Computed values

gaseous TeHEt, name: ethylhydridotellurium | binary-encounter-Bethe (BEB) theory on Hartree-Fock orbitals with an ωB97M-V threshold (remark: not checked against measurements) | k_iz (Maxwellian, T_e = 2 eV) 7.5e-16 m³/s | k_iz (Maxwellian, T_e = 3 eV) 4.4e-15 m³/s | k_iz (Maxwellian, T_e = 5 eV) 2.2e-14 m³/s | k_iz (Maxwellian, T_e = 10 eV) 9.5e-14 m³/s
gaseous Zr(OMe)3, name: trimethoxozirconium | binary-encounter-Bethe (BEB) theory on Hartree-Fock orbitals with an ωB97M-V threshold (remark: not checked against measurements; Hartree-Fock's electronic state may differ from DFT's) | k_iz (Maxwellian, T_e = 2 eV) 1.2e-15 m³/s | k_iz (Maxwellian, T_e = 3 eV) 5.5e-15 m³/s | k_iz (Maxwellian, T_e = 5 eV) 2.6e-14 m³/s | k_iz (Maxwellian, T_e = 10 eV) 1.2e-13 m³/s
gaseous BH3(SMe2), name: (dimethyl sulfide)trihydridoboron | binary-encounter-Bethe (BEB) theory on Hartree-Fock orbitals with an ωB97M-V threshold (remark: not checked against measurements) | k_iz (Maxwellian, T_e = 2 eV) 2.6e-16 m³/s | k_iz (Maxwellian, T_e = 3 eV) 2.3e-15 m³/s | k_iz (Maxwellian, T_e = 5 eV) 1.6e-14 m³/s | k_iz (Maxwellian, T_e = 10 eV) 8.5e-14 m³/s
gaseous AlH(OtBu), name: (tert-butoxo)hydridoaluminium | binary-encounter-Bethe (BEB) theory on Hartree-Fock orbitals with an ωB97M-V threshold (remark: not checked against measurements) | k_iz (Maxwellian, T_e = 2 eV) 6.7e-16 m³/s | k_iz (Maxwellian, T_e = 3 eV) 3.9e-15 m³/s | k_iz (Maxwellian, T_e = 5 eV) 2.2e-14 m³/s | k_iz (Maxwellian, T_e = 10 eV) 1.1e-13 m³/s
gaseous NiCl2(NCMe), name: (acetonitrile)dichloronickel | binary-encounter-Bethe (BEB) theory on Hartree-Fock orbitals with an ωB97M-V threshold (remark: not checked against measurements; Hartree-Fock's electronic state may differ from DFT's) | k_iz (Maxwellian, T_e = 2 eV) 3.1e-16 m³/s | k_iz (Maxwellian, T_e = 3 eV) 2.8e-15 m³/s | k_iz (Maxwellian, T_e = 5 eV) 1.9e-14 m³/s | k_iz (Maxwellian, T_e = 10 eV) 9.9e-14 m³/s
gaseous tBu, name: tert-butyl radical | binary-encounter-Bethe (BEB) theory on Hartree-Fock orbitals with an ωB97M-V threshold (remark: not checked against measurements) | k_iz (Maxwellian, T_e = 2 eV) 4.9e-16 m³/s | k_iz (Maxwellian, T_e = 3 eV) 2.7e-15 m³/s | k_iz (Maxwellian, T_e = 5 eV) 1.5e-14 m³/s | k_iz (Maxwellian, T_e = 10 eV) 7.4e-14 m³/s
gaseous MgH(OH), name: hydrido(hydroxo)magnesium | binary-encounter-Bethe (BEB) theory on Hartree-Fock orbitals with an ωB97M-V threshold (remark: not checked against measurements) | k_iz (Maxwellian, T_e = 2 eV) 1.6e-16 m³/s | k_iz (Maxwellian, T_e = 3 eV) 1.3e-15 m³/s | k_iz (Maxwellian, T_e = 5 eV) 8.4e-15 m³/s | k_iz (Maxwellian, T_e = 10 eV) 4e-14 m³/s
gaseous B(CF3)2, name: bis(trifluoromethyl)boron | binary-encounter-Bethe (BEB) theory on Hartree-Fock orbitals with an ωB97M-V threshold (remark: not checked against measurements) | k_iz (Maxwellian, T_e = 2 eV) 5e-17 m³/s | k_iz (Maxwellian, T_e = 3 eV) 4.8e-16 m³/s | k_iz (Maxwellian, T_e = 5 eV) 4.3e-15 m³/s | k_iz (Maxwellian, T_e = 10 eV) 3.5e-14 m³/s